Computed values

* ordered Sn0.25Ge0.75Se (Pm-3m, #221): hybrid DFT (HSE06) (remark: doubtful: it includes the strain energy of another functional's geometry) energy of mixing from SnSe and GeSe in the Fm-3m structure -3.478 meV/atom